Ti2SiMoC4 [#156], neutral Ti on the Mo site (site 2 of 2), 48-atom simulation cell, with respect to the elemental phases
functional: hybrid DFT (HSE06)
remark: doubtful: it includes the strain energy of another functional's geometry
formation energy E_f: -1.80 eV

ZrPd6Zn [P4/mmm], neutral Zn-on-Pd antisite (site 2 of 2), 32-atom cell, from the pure elements
functional: r²SCAN-L
remark: doubtful: it includes the strain energy of another functional's geometry
formation energy E_f: -0.47 eV

Sr2MgPt4Ga3 [#115], neutral Pt on the Ga site (8-fold site), 40-atom simulation cell, with respect to the elemental phases
functional: r²SCAN+SOC
remark: doubtful: it includes the strain energy of another functional's geometry
formation energy E_f: 0.45 eV

Ta2NbWS8 [#25], neutral Ta vacancy (site 2 of 2), 24-atom simulation cell, with respect to the elemental phases
functional: MS-B86bl
remark: doubtful: it includes the strain energy of another functional's geometry
formation energy E_f: 5.53 eV